Computed values

When CaNiRuB2 (space group No. 43) is calculated with r²SCAN, from the optical spectrum, the Drude plasma frequency is 2.28 eV.
When HfGeSe (space group No. 129) is calculated with r²SCAN, from the optical spectrum, the Drude plasma frequency is 2.75 eV.
We ran r²SCAN, from the optical spectrum on La2CoSb4 (space group No. 115) and found that its Drude plasma frequency is 3.68 eV.
When Y4AgZn3 (space group R-3m) is calculated with r²SCAN+rVV10, from the optical spectrum, the Drude plasma frequency is 3.58 eV.
When ZrSnTe (space group P4/nmm) is calculated with r²SCAN, from the optical spectrum, the Drude plasma frequency is 2.28 eV.
When Y3Se4 (space group No. 160) is calculated with r²SCAN, from the optical spectrum, the Drude plasma frequency is 2.58 eV.
We ran r²SCAN, from the optical spectrum on Sc3NbO (space group No. 221) and found that its Drude plasma frequency is 3.73 eV.
We ran PBEsol, from the optical spectrum on TiW (space group No. 65) (wavelength: 555, thickness: 200) and found that its Drude plasma frequency is 7.10 eV.
When HoAu3Al7 (space group No. 167) (wavelength: 633, thickness: 10) is calculated with PBEsol, from the optical spectrum, the Drude plasma frequency is 3.65 eV.
We ran r²SCAN, from the optical spectrum on Mn3Co4Si (space group No. 139) and found that its Drude plasma frequency is 2.90 eV.
When FeGe2 (iron digermanide) (space group No. 140) is calculated with r²SCAN, from the optical spectrum, the Drude plasma frequency is 2.32 eV.
When HoGeSi (space group No. 63) is calculated with r²SCAN, from the optical spectrum, the Drude plasma frequency is 5.43 eV.
We ran r²SCAN+rVV10, from the optical spectrum on CaBi3O6 (space group R-3) and found that its Drude plasma frequency is 2.74 eV.
When GeAs3Se6 (space group No. 146) (wavelength: 2070, thickness: 10) is calculated with r²SCAN, from the optical spectrum, the Drude plasma frequency is 1.51 eV.
We ran r²SCAN, from the optical spectrum on Ta3Si2 (space group No. 127) and found that its Drude plasma frequency is 4.26 eV.
When K3Ta12O31 (space group No. 6) is calculated with r²SCAN, from the optical spectrum, the Drude plasma frequency is 1.19 eV.
When NaMoO3 (space group Pm-3m) is calculated with r²SCAN, from the optical spectrum, the Drude plasma frequency is 5.19 eV.
We ran r²SCAN, from the optical spectrum on Sc3IrO (space group No. 63) and found that its Drude plasma frequency is 2.38 eV.
When Ti4NiC2 (space group Cmcm) is calculated with r²SCAN, from the optical spectrum, the Drude plasma frequency is 3.15 eV.
We ran r²SCAN, from the optical spectrum on Zr2Co3Ge4 (space group No. 64) and found that its Drude plasma frequency is 2.23 eV.
When LaMgGeSi (space group No. 141) is calculated with r²SCAN, from the optical spectrum, the Drude plasma frequency is 3.08 eV.
When In3Te2Se2 (space group No. 12) is calculated with r²SCAN+rVV10, from the optical spectrum, the Drude plasma frequency is 3.47 eV.
We ran r²SCAN, from the optical spectrum on D022-TiGa3 and found that its Drude plasma frequency is 4.82 eV.
When Y2NiZn (space group No. 11) is calculated with r²SCAN, from the optical spectrum, the Drude plasma frequency is 3.05 eV.